Calculated properties

[rev-vdW-DF2] Al(Me-amd)(CH3) adsorbed on Al/Ni-terminated NiAl(110), Me-amd: N,N'-dimethylacetamidinate: C–C bond length in the adsorbate = 1.49 Å
[PBEsol on HSE06 geometries] diamond cubic Si in Fd-3m, Si self-interstitial, charge +1, spin 1/2, about C3v symmetry, nucleus: Si with 4 Si at 2.35 to 2.38 Å, 3.06 Å from the atom with the most spin, mean of 3 alike (remark: this charge is never the stable one; the isotropic part lacks core polarization): Fermi-contact hyperfine coupling a for silicon-29 = -13.0 MHz, ²⁹Si anisotropic hyperfine parameter b (with A∥ = a + 2b) = -1.50 MHz
[rev-vdW-DF2] cyclo[C(CH2CH3)(SiI2)CHCHCHCH] adsorbed on Si-terminated CoSi2(111) (remark: some starts fell apart, so it may be short-lived): total net Bader charge summed over the adsorbate atoms = -0.81 e, ΔΦ upon adsorption (1 adsorbate per 1.49 nm²) = -0.54 eV, ω_max of the adsorbate (harmonic) = 3105 cm^-1
[r²SCAN+rVV10] restructured clean β-Ga2O3(010) after O-to-Cl exchange of 5.1 O nm⁻² at 2 Cl per O removed, reaction O(surface) + Cl2(g) → 2 Cl(surface) + 1/2 O2(g), 1.37 nm² surface cell (remark: not checked against measurements; a rebuilt layer, which a real surface needn't reach): mean differential reaction energy over the range from zero to this coverage = -1.40 eV
[PBE0-D3(BJ)//ωB97X-D3(BJ)] gas-phase dissociative electron attachment e⁻ + B(NMe2)2 → B(NMe2) + NMe2⁻ (remark: not checked against measurements): thermochemical threshold at 0 K = 3.06 eV
[ωB97M-V//ωB97X-D3(BJ)] gas-phase dissociation GaMe2F⁺ → GaMeF + CH3⁺ (remark: not checked against measurements): ΔE of dissociation at 0 K = 3.36 eV
[PBEsol (partly with r²SCAN force constants) + T-matrix and Boltzmann transport] monoclinic HfO2, H interstitial, charge state -1, free-carrier scattering neglected, defect concentration 1 × 10²⁰ cm⁻³, T = 300 K, RTA (remark: the same calculation in r2SCAN missed its lab check on dopants that give free carriers; the defect's scattering is probably a little low; the host's anharmonic force constants fit less well than usual): frequency below which phonons carry 50% of the heat = 2.2 THz, phonon MFP at 50% thermal conductivity accumulation = 39 nm
[HSE06-D3(BJ)//r²SCAN+rVV10 with a CCSD(T) cluster correction] α-cristobalite SiO2(101) at a single-silanol coverage of 4.9 groups/nm², etch step (*O)3SiF + CF2(g) → (*O)2SiF-CF2-*O (CF2 inserting into the Si-O back bond), 1.63 nm² surface cell (remark: r2SCAN+rVV10 missed its lab check on barriers): reaction barrier measured from the adsorbed initial state = 1.13 eV, transition-state energy relative to the separated reactants = 0.73 eV, Ea,rev = 1.18 eV
[HSE06 on r²SCAN geometries] glassy InGaZnO4, O atom (bonded to 2 Ga and 1 Zn; 3.50 Å from the defect) at an O vacancy holding one H (charge -1; as H on metal; the missing O was bonded to 1 In and 3 Zn; nearest metals Zn at 1.7 Å, Zn at 1.9 Å, Zn at 2.6 Å, In at 3.1 Å and Ga at 3.3 Å) (remark: such values missed their lab check; a learned potential made the glass; metals trap two of the electrons, and in HSE06 such forms are almost never as stable as charge +1): ¹⁷O C_Q = 5.31 MHz
[ωB97M-V/SMD//B3LYP-D4] the aqueous cleavage of the Si-Cl bond of SiCl2(OH)-Cl by water, 3 further explicit waters, in pure water, associative path (remark: this method missed its lab check): relative electronic energy of the pre-reactive complex (separated reactants set to zero) = -31.6 kJ/mol, electronic energy of the Si–O bond-forming first transition state with respect to the separated reactants = -16.7 kJ/mol, electronic energy of intermediate 1 (adduct) referenced to the infinitely separated reactants = -34.2 kJ/mol, electronic energy change from the isolated reactants to transition state 2 (hydrogen transfer) = -29.5 kJ/mol, electronic energy of the second intermediate (adduct) relative to the isolated reactants = -49.3 kJ/mol, electronic energy ΔE of the third TS (rupture of the Si–Cl bond) measured from the isolated reactants = -48.1 kJ/mol
[HSE06] zinc blende GaAs, Cu interstitial (remark: a lower state may be missing; this method missed its lab check): highest stable charge state = 1 e, lowest stable charge state q = 0.00 e
[RPBE//rev-vdW-DF2] Mo adatom on Si/Mo(321) at a precoverage of 16.2 Si per nm², surface cell area 1.11 nm² (remark: the same calculation in rev-vdW-DF2 missed its lab check on clean surfaces; the surface itself rearranges; the layer rearranges into a higher form than its reference, and a lower one may exist): formation energy against Mo(s) = -0.05 eV, shift in adsorption energy vs. the clean surface (positive if weaker) = -0.55 eV